## Sr2BiI [R-3m], H_i
the study of a defect (r2SCAN+rVV10, against HSE06's band edges) results
E_f(H_i⁺, E_F = E_VBM): 0.92 eV
mid-gap defect formation energy in the most favourable chemical-potential limit: 1.08 eV

## vacancy-ordered double perovskite Rb2PtBr6 [Fm-3m], interstitial H
the study of a defect (r2SCAN+rVV10, against HSE06's band edges) results
E_f(H_i⁺, E_F = E_VBM): 0.29 eV